Computed values

DFT-r2SCAN predicts that the (010) surface plane of monoclinic Ca2Nb2O7 (calcium pyroniobate) (#14) has an energy of adsorption of H2O at a metal or metalloid ion site of -1.04 eV, an energy of adsorption of NH3 at a metal or metalloid ion site of -1.00 eV and a H2O adsorption energy minus NH3 adsorption energy on a metal/metalloid cation of -0.04 eV. r2SCAN+rVV10 predicts that triclinic Br4LiTe (#2) has a heat of formation of -0.76 eV/atom. r2SCAN0 gives orthorhombic Be31FeO32 (#42) an atomic volume of 7.2 Å³/atom. r2SCAN+rVV10 gives monoclinic Co2Nb4PdSe12 (#12) an elongation of the equilibrium morphology of 1.46, an equilibrium crystal shape (ECS) flatness of 3.17, a relative area of the most exposed facet family in the Wulff construction of 58 %, a Wulff-averaged surface energy of 0.39 J m⁻², a formation energy at a particle size of 5 nm of -0.702 eV/atom and a particle sphericity from the Wulff construction of 0.68. DFT-r2SCAN predicts that Na3Sn (I4/mmm) has a magnetization M of 0.00 μB per atom. DFT-r2SCAN gives cubic InPdY2 (#225) a magnetization M of 0.00 μB per atom. derived from a search for surface states (r2SCAN) predicts that tetragonal Cu2O5S2Sc2Sr3 (#139) has a surface-to-bulk band gap ratio (semilocal DFT) of 100 %. DFT-r2SCAN gives orthorhombic Ge2Y (#65) a shear modulus of 32 GPa and a modulus of elasticity in tension of 85 GPa. DFT-HSE06 predicts that chalcopyrite BeGeP2 has an atomic volume of 17.4 Å³/atom. DFT-r2SCAN predicts that bismuth iridate pyrochlore has a heat of formation of -1.12 eV/atom. r2SCAN+U predicts that rhombohedral MnNi16O48Sn15 (#146) has a shear modulus of 83 GPa and a modulus of elasticity in tension of 217 GPa. DFT-r2SCAN gives N at an interstitial site in orthorhombic Cu3La3Ni2 (#63) a single-atom nitrogen binding energy in the host of 1.59 eV, a volume change on inserting one N atom of 0.3 Å3 and a change in total cell magnetisation on addition of one nitrogen atom of 0.00 μB.